* aluminum nitride, Ti_Al–Hf_Al complex, charge +1, spin 1/2, about Cs symmetry, nucleus: N with 3 Al at 1.88 to 1.93 Å, 1 Ti at 2.04 Å and 1 Hf at 2.90 Å, 2.04 Å from the atom with the most spin: DD-PBE0 on HSE06 geometries a_iso(¹⁴N) -2.42 MHz, ¹⁴N anisotropic hyperfine constant b (A∥ = a + 2b) 1.90 MHz, e²Qq/h (¹⁴N) -0.69 MHz, atomic spin population (Voronoi partitioning) 0.040 electrons
* cubic boron nitride, V_B–O_N complex, charge 0, spin 1, about C3v symmetry, nucleus: N with 4 B at 1.56 to 1.58 Å, 2.46 Å from the atom with the most spin, mean of 3 alike: PBEsol on HSE06 geometries a_iso(¹⁴N) 2.57 MHz, ¹⁴N anisotropic hyperfine constant b (A∥ = a + 2b) 1.14 MHz, e²Qq/h (¹⁴N) 0.14 MHz, atomic spin population (Voronoi partitioning) 0.036 electrons
* gallium nitride, Mn_Ga–Ge_Ga complex, charge 0, spin 5/2, about C1 symmetry, nucleus: N with 1 Ge at 1.83 Å, 2 Ga at 1.94 to 1.95 Å and 1 Mn at 2.11 Å, 2.11 Å from the atom with the most spin: DFT-HSE06 a_iso(¹⁴N) 1.40 MHz, ¹⁴N anisotropic hyperfine constant b (A∥ = a + 2b) 0.36 MHz, e²Qq/h (¹⁴N) -1.95 MHz, asymmetry parameter of the electric-field-gradient (EFG) tensor 0.80, atomic spin population (Voronoi partitioning) 0.058 electrons, spin-up minus spin-down s occupation in the atom's PAW sphere 0.002 electrons